Computed values

HSE06 gives a germanium monovacancy near the interface of HfO₂ with the (001) face of germanium (site coordinated to 4 Ge in the Ge layer, 1.8 Å below its upper (001) interface with HfO₂ (interface 1)) (remark: one site in one model) a total spin moment in charge state -2 of 0.00 μB and a closest Ge–Ge distance across the vacancy at charge -2 of 3.12 Å. HSE06 predicts that B on Ga's site next to Fe on Ga's site in wurtzite GaN (space group P63mc) (charge -1, spin 2, about C1 symmetry, nucleus: Ga with 4 N at 1.91 to 2.00 Å, 3.09 Å from the atom with the most spin) (remark: the isotropic part lacks core polarization) has a smallest-magnitude principal value of the ⁶⁹Ga hyperfine tensor of 3.94 MHz, an intermediate-magnitude principal value of the ⁶⁹Ga hyperfine tensor of 4.90 MHz and a largest-magnitude principal value of the ⁶⁹Ga hyperfine tensor of 6.20 MHz. r2SCAN+rVV10 gives the band of the O-H stretch of OH bonded to three Rh (one mode per cell) at the reacting site after the step H2O → OH* + H* (H2O dissociates at a bond to H) on pristine Rh(111) (A_cell = 1.0 nm²) (remark: not checked against measurements; the product may have lower forms) a surface-normal component of the infrared intensity per cell of 49 km/mol. PBEsol predicts that the (101̄3)/[12̄10] STGB of close-packed hexagonal Ru (tensile test perpendicular to the GB plane at 0 K with fixed in-plane lattice parameters, 44-site bicrystal 2.7 Å wide at its narrowest, GBs 13 Å apart, E_cut = 450 eV) (remark: not checked against measurements; usually a few % past an instability) has a theoretical tensile strength (peak normal stress) of 40.2 GPa. rev-vdW-DF2 predicts that CH3NC(CH3)NCH2 adsorbed on Al-terminated Ni2Al3(10-11) has a d_min(C–Al), adsorbate C to surface Al of 2.06 Å, a d_min(N–Al), adsorbate N to surface Al of 1.95 Å, a maximum C-N bond length within the adsorbate of 1.47 Å and an intra-adsorbate C–C bond length of 1.50 Å. optB88-vdW//rev-vdW-DF2 predicts that the reaction Hf(NH2)Cp2Cl2* → HfCp2Cl2* + NH2* on Hf/N-terminated HfN(100) (remark: this method puts whole depositions too far uphill; an adsorbate's ring lies on the surface, and has nearly left its metal) has a reaction energy at infinite separation of the adsorbed species of 0.83 eV. PBEsol on r2SCAN geometries gives potassium interstitial in amorphous W₂C (atom relaxed after insertion at the largest voids, unweighted mean over sites) (remark: the same calculation in r2SCAN missed its lab check; a learned potential made the glass; other atoms move most in some hops; single hops understate the barrier to diffusion) a min Em (single hop) of 2.94 eV. r2SCAN+rVV10 predicts that polar orthorhombic (Pca21) Hf0.5Zr0.5O2 with Mg on 6.25% of the cation sites and compensating vacancies on 3.12% of the O sites (clamped to the polar phase's (111) plane at +2% biaxial strain, in its own lowest orientation, one quasi-random Hf15Zr15Mg2O62 cell) has an average QTAIM atomic charge of Mg of 1.76 e, an average QTAIM atomic charge of Hf of 2.73 e, an average QTAIM atomic charge of Zr of 2.69 e and an average QTAIM atomic charge of O of -1.37 e. RPBE//r2SCAN+rVV10 predicts that the reaction Si(OEt)4 → Si(OEt)3* + OEt* (dissociative adsorption) on TiN(100) surface without adsorbates (lateral cell area of 1.16 nm²) (remark: r2SCAN+rVV10 missed its lab check on barriers; a higher saddle may lie on the way; crowded by its periodic images) has a surface reaction barrier from the adsorbed reactant, E_act of 0.86 eV, an ETS relative to separated reactants of 1.39 eV, an activation energy for the back reaction of 0.76 eV and an energetic span of the reaction path (largest rise from any state to a later one) of 1.39 eV. HSE06 predicts that C replacing O, plus added H, near the interface of an amorphous Al₂O₃ layer on amorphous InGaZnO₄ (3.5 Å into the a-InGaZnO₄ from interface 2) (remark: one site in one model; shallow levels aren't counted; the passivant doesn't stay bonded at the defect; includes a wider rearrangement of the stack) has a thermodynamically stable charge state with EF at the valence band maximum of amorphous InGaZnO₄ of 7 e and a q at EF = E_CBM of amorphous InGaZnO₄ of 5 e. PBEsol on HSE06 geometries predicts that the scandium-germanium pair (Sc_Al–Ge_Al) in w-AlN (charge 0, spin 1/2, about C1 symmetry, nucleus: Al with 4 N at 1.88 to 1.90 Å, 5.23 Å from the atom with the most spin) (remark: this charge is never the stable one; rough, as it's sensitive to the k-mesh; the isotropic part lacks core polarization) has an a_iso(²⁷Al) of 21.0 MHz and a b(²⁷Al) = (A∥ − A_iso)/2 of 0.55 MHz. r2SCAN predicts that a substitutional lanthanum impurity at the aluminum site in zincblende AlP (space group F4̄3m) (uncharged) has a La–P interatomic distance (4 closest P neighbours) of 2.76 Å and a radial force constant kr between La and each of its 4 nearest P neighbours of 6.9 eV/Å².